Simulation summary

tetragonal GeBiInTe4 [I-4m2], at 2 GPa / PBE / cell parameter a 6.090 Å / length of lattice vector c 11.85 Å / density 6.855 g cm⁻³ / ⟨dNN⟩ 2.918 Å / distance from indium to the closest atom in its first coordination shell 2.942 Å / longest In bond length in the first coordination shell 3.047 Å
monoclinic CdMgHg2STe3 [Pm] / PBE / cell parameter a 6.387 Å / b lattice parameter 4.573 Å / length of lattice vector c 9.122 Å / density 5.938 g cm⁻³ / ⟨dNN⟩ 2.698 Å
HfTiNbN3 [I4mm], +1% uniaxial strain along [110] / PBEsol / cell parameter a 3.111 Å / length of lattice vector c 13.15 Å / density 9.430 g cm⁻³ / ⟨dNN⟩ 2.122 Å / distance from nitrogen to the closest atom in its first coordination shell 2.089 Å / longest N bond length in the first coordination shell 2.326 Å
monoclinic Pb3CdSe4 [C2/m], +1.5% biaxial strain in the (100) plane / r2SCAN / cell parameter a 13.97 Å / b lattice parameter 4.345 Å / length of lattice vector c 7.559 Å / density 7.728 g cm⁻³ / ⟨dNN⟩ 2.947 Å / distance from selenium to the closest atom in its first coordination shell 2.896 Å